First-principles data

hexagonal CoCuAl6 (space group P-6m2) | DFT-r2SCAN (remark: doubtful) | density of states within about 0.2 eV of the Fermi level: 0.357 states/eV per atom